PBEsol predicts that the band of the O-H stretch of weakly hydrogen-bonded OH bonded to Si (the highest in wavenumber of 3 such; one mode per cell) at the reacting site after the step O-H* + HfCp2Cl2 → O-Hf(C5H5)2Cl* + HCl on (101) surface of α-cristobalite SiO₂ with 4.9 Q³ silanols/nm² (1.6 nm² per periodic cell) (remark: such values missed their lab check in r2SCAN+rVV10; the product may have lower forms) has a wave number (harmonic) of 3642 cm⁻¹.

PBEsol predicts that the band of the C-C stretch of CH3 bonded to C (mixed with the skeletal bend at C bonded to three C and Hf; one mode per cell) at the reacting site after the step N-H* + Hf(MeCp)2Me(OMe) → N-Hf(MeCp)2(OMe)* + CH4 on β-Si3N4(0001) with 6.0 NH2 and 6.0 NH per nm² (1.5 nm² cell) (remark: such values missed their lab check in r2SCAN+rVV10; the product may have lower forms) has a wave number (harmonic) of 629 cm⁻¹.

r2SCAN+rVV10 gives the band of the symmetric C-H stretch of CH3 bonded to Al (the lower in wavenumber of 2 such; one mode per cell) at the reacting site before the step AlMe2* → AlMe* + Me* (earlier: AlMe3 monomer dissociates at its bond to Me) on adsorbate-free amorphous InGaZnO₄ (1.2 nm² per periodic cell) (remark: such values missed their lab check in r2SCAN+rVV10; one small patch, and a learned potential made the glass) a wave number (harmonic) of 2945 cm⁻¹, a fundamental frequency in the Morse oscillator model of 2813 cm⁻¹ and a harmonic wavenumber with deuterium substituted for hydrogen of 2114 cm⁻¹.

PBEsol gives the band of the bend of OH bonded to two Hf (the higher in wavenumber of 2 such; one mode per cell) at the reacting site before the step O-H* + GaEt3 → O-GaEt2* + C2H6 on hydroxylated m-HfO₂(1̄11) surface (OH coverage: 2.3 nm⁻² terminal, 2.3 nm⁻² bridging) (1.3 nm² per periodic cell) (remark: such values missed their lab check in r2SCAN+rVV10) a wave number (harmonic) of 1147 cm⁻¹.

RPBE at r2SCAN's lattice gives the Ge-Si pair (Ge_{Y}–Si_{Y}) in C-type Y₂O₃ (charge -2, C1 symmetry, local vibrational mode: the 2nd highest of 3, mainly a stretch of O-Si) (remark: its lab check passed, but had no case like this) a wave number within the harmonic approximation of 739 cm⁻¹.

r2SCAN+rVV10 predicts that the band of the symmetric C-H stretch of CH3 bonded to three Mo (one mode per cell) at the reacting site after the step AlMe2(OiPr) → AlMe(OiPr)* + Me* on bare Mo(110) (1.1 nm² cell) (remark: such values missed their lab check in r2SCAN+rVV10; the product may have lower forms) has a wave number (harmonic) of 2727 cm⁻¹, a fundamental frequency in the Morse oscillator model of 2584 cm⁻¹ and a harmonic wavenumber with deuterium substituted for hydrogen of 1965 cm⁻¹.

PBEsol at r2SCAN's lattice gives the N-H pair (N_{As}–Hᵢ) in ZB GaAs (charge 0, C3v symmetry, local vibrational mode: the highest of 4, mainly a stretch of N-H) a harmonic vibrational frequency (64-site supercell, single k-point) of 2853 cm⁻¹.

rev-vdW-DF2 gives the band of the antisymmetric Hf-O stretch of O bonded to C and Hf (mixed with the O-C stretch of CH3 bonded to O; one mode per cell) at the reacting site after the step Si-H* + Hf(OMe)4 → Si-Hf(OMe)3* + MeOH on Si(100)-(2×1) with the dangling bond of each dimer atom saturated by H (1.2 nm² per periodic cell) (remark: the product may have lower forms) a wave number (harmonic) of 493 cm⁻¹.

r2SCAN predicts that the Sc-F pair (Sc_{Si}–Fᵢ) in 4H-SiC (4H polytype, charge 0, C1 symmetry, local vibrational mode: the only one, mainly a stretch of C-F) has a wave number within the harmonic approximation of 1034 cm⁻¹ and a harmonic vibrational frequency with carbon-13 substituted for carbon-12 at a neighbouring site 1.43 Å from the defect's fluorine atom of 1019 cm⁻¹.

HSE06 at r2SCAN's lattice predicts that the B-La pair (B_{Si}–La_{Hf}) in tetragonal HfSiO₄ in I4₁/amd (charge 0, Cs symmetry, local vibrational mode: the highest of 3) (remark: its lab check passed, but had no case like this) has a wave number within the harmonic approximation of 1242 cm⁻¹.

r2SCAN+rVV10 predicts that the band of the umbrella of CH3 bonded to Si (3 modes per cell) at the reacting site after the step SiHMe3 → SiMe3* + H* on clean Ir(111) (1.0 nm² per periodic cell) (remark: such values missed their lab check in r2SCAN+rVV10; the product may have lower forms) has a harmonic freq. (intensity-weighted avg.) of 1256 cm⁻¹ and a harmonic wavenumber with deuterium substituted for hydrogen of 982 cm⁻¹.

PBEsol predicts that the band of the rock of CH3 bonded to N (the 2nd highest in wavenumber of 4 such; one mode per cell) at the reacting site after the step SiMe3(NMe2) → SiMe3* + NMe2* on clean Cu(110) (1.1 nm² per periodic cell) (remark: such values missed their lab check in r2SCAN+rVV10; the product may have lower forms) has a wave number (harmonic) of 1089 cm⁻¹.

rev-vdW-DF2 gives the band of the O-H stretch of weakly hydrogen-bonded OH bonded to two Al (the lower in wavenumber of 2 such; one mode per cell) at the reacting site after the step O-SiMe3* + Al2Me6 → O-Al2Me5* + SiMe4 (earlier: SiMe3(NMe2) binds at O-H and loses NMe2 as HNMe2) on hydroxylated α-Al₂O₃(0001) surface with 15.3 bridging OH groups per nm² (1.4 nm² per periodic cell) (remark: such values missed their lab check in r2SCAN+rVV10; the product may have lower forms) a wave number (harmonic) of 3662 cm⁻¹.

r2SCAN+rVV10 gives the band of the umbrella of CH3 bonded to C (mixed with the wag of CH2 bonded to C and N; one mode per cell) at the reacting site after the step Ge-H* + Hf(NEtMe)4 → Ge-NEtMe* + HfH(NEtMe)3 on Ge(100)-(2×1) with the dangling bond of each dimer atom saturated by H (1.3 nm² per periodic cell) (remark: the product may have lower forms) a wave number (harmonic) of 1385 cm⁻¹.

rev-vdW-DF2 gives the band of the symmetric Rh-F stretch of F bonded to three Rh (one mode per cell) at the reacting site after the step MoF6 → MoF5* + F* on clean Rh(111) (1.0 nm² per periodic cell) (remark: such values missed their lab check in r2SCAN+rVV10; the product may have lower forms) a wave number (harmonic) of 358 cm⁻¹.